Q: What does HSE06 give for orthorhombic Ga5Co2Sr (space group #71)?
A: The density of states N(E) averaged over approximately EF ± 0.2 eV is 0.419 states/eV per atom.

Q: What does PBEsol give for a monoclinic IrCaB(100) slab (space group #12) (7.0 Å film)?
A: The density of states N(E) averaged over approximately EF ± 0.2 eV is 0.637 states/eV per atom.

Q: What does HISS give for a tetragonal Al2Zn2Ca(100) slab (space group #139) (8.2 Å film) (remark: doubtful)?
A: The density of states N(E) averaged over approximately EF ± 0.2 eV is 0.371 states/eV per atom.

Task: estimate the HSE06 result for a monoclinic AgLa2F8(010) slab (space group #12) (5.6 Å film).
Answer: density of states N(E) averaged over approximately EF ± 0.2 eV 0.346 states/eV per atom

Task: estimate the HISS result for a tetragonal Ir2TaTi(110) slab (space group #123) (8.2 Å film).
Answer: density of states N(E) averaged over approximately EF ± 0.2 eV 0.660 states/eV per atom

Task: estimate the LDA result for a tetragonal InPd2BaGe(100) slab (space group #129) (4.5 Å film).
Answer: density of states N(E) averaged over approximately EF ± 0.2 eV 0.436 states/eV per atom

Q: What does r2SCAN+rVV10 give for a tetragonal PdRhSrP2(100) slab (space group #119) (4.1 Å film)?
A: The density of states N(E) averaged over approximately EF ± 0.2 eV is 0.607 states/eV per atom.

Q: What does r2SCAN+rVV10 give for tetragonal Ni5Sc4Ca (space group #123)?
A: The density of states N(E) averaged over approximately EF ± 0.2 eV is 0.592 states/eV per atom.

Q: What does PBEsol give for a tetragonal NbTa2TiC4(100) slab (space group #119) (8.8 Å film)?
A: The density of states N(E) averaged over approximately EF ± 0.2 eV is 0.271 states/eV per atom.

Task: estimate the PBEsol result for rhombohedral Cu2NiCo (space group #160).
Answer: density of states N(E) averaged over approximately EF ± 0.2 eV 0.907 states/eV per atom, Fermi velocity averaged over the Fermi surface 3.290 10⁵ m/s, electron spin polarization in an energy window around EF -62.41 %, Voigt–Reuss–Hill shear modulus 81.66 GPa, E_VRH 215.0 GPa and single-crystal elastic constant C11 337.4 GPa

Task: estimate the r2SCAN result for the (001) surface of TaIrSi (space group Pnma) (7.3 Å film).
Answer: density of states N(E) averaged over approximately EF ± 0.2 eV 0.577 states/eV per atom

Q: What does LDA give for a tetragonal Sn2Rh(101) slab (space group #140) (6.4 Å film)?
A: The density of states N(E) averaged over approximately EF ± 0.2 eV is 0.494 states/eV per atom.